First-principles data

According to RPBE//rev-vdW-DF2, the reaction Ru(C2H5)Cp(CO)2* → Ru(CH3CH)Cp(CO)2* + H* on Ru(0001) precovered with 1.9 (Cp) per nm² (1.59 nm² cell) has an ETS relative to the gas-phase reactant of 0.88 eV and a ΔETS relative to the clean surface (gas-phase reference for both) of 0.76 eV.
At the r2SCAN+rVV10//rev-vdW-DF2 level, the reaction Ir(acac)3* → Ir(CH3C(O)CC(CH3)O)(acac)2* + H* on Ir(111) precovered with 1.2 acac per nm² (1.61 nm² cell, acac: acetylacetonate) (remark: the same calculation in rev-vdW-DF2 missed its lab check on clean surfaces' barriers; any barrier to entering the layer is left out) shows an ETS relative to the gas-phase reactant of -2.24 eV.
According to optB88-vdW//rev-vdW-DF2, N2H4(ads) → NH2NH(ads) + H(ads) on Rh(111) at a CH2CHCH2 precoverage of 2.0 nm⁻² (surface cell area 1.01 nm²) (remark: the same calculation in rev-vdW-DF2 missed its lab check on clean surfaces' barriers; any barrier to entering the layer is left out) has an ETS relative to the gas-phase reactant of -0.45 eV.
At the RPBE//rev-vdW-DF2 level, the decomposition step of surface-bound cyclic CH(CH2CH3)CH2CH2CH2CH2CH2 to cyclic C(CH2CH3)CH2CH2CH2CH2CH2 plus adsorbed H on Mo(111) shows an ETS relative to the gas-phase reactant of 1.31 eV.
According to RPBE//rev-vdW-DF2, the formation of N(CH3)2* and SiF3* from SiF3N(CH3)2* on (10-11)-oriented hexagonal MoSi2 with a terminating Si layer (remark: the saddle is mainly another motion than the bond's breaking) has an ETS relative to the gas-phase reactant of 1.07 eV.
At the r2SCAN+rVV10//rev-vdW-DF2 level, the reaction SiI3OC(CH3)(CHC(CH3)(O))* → acac* + SiI3* on Co/Si-terminated CoSi(100) (acac: acetylacetonate) (remark: the same calculation in rev-vdW-DF2 missed its lab check; only an estimate, as no saddle converged; the slab's lower magnetic state isn't used; further bonds break past the saddle) shows an ETS relative to the gas-phase reactant of -2.28 eV.
At the rev-vdW-DF2 level, the reaction Ni(iPr-amd)2* → Ni(iPr-amd)* + iPr-amd* on Ni/Si-terminated NiSi(111) precovered with 2.6 H per nm² (1.54 nm² cell, iPr-amd: N,N'-diisopropylacetamidinate) (remark: this method missed its lab check on clean surfaces' barriers; the layer rearranges into a higher form than its reference, and a lower one may exist) shows an ETS relative to the gas-phase reactant of -3.42 eV and a ΔETS relative to the clean surface (gas-phase reference for both) of -0.73 eV.
According to RPBE//rev-vdW-DF2, the reaction cyclo[CH(SiCl3)CHCHCHCH]* → cyclo[CH(SiCl2)CHCHCHCH]* + Cl* on Si-terminated C49-TiSi2(021) (axes a < c < b) (remark: DFT didn't follow the whole path) has an ETS relative to the gas-phase reactant of 1.53 eV.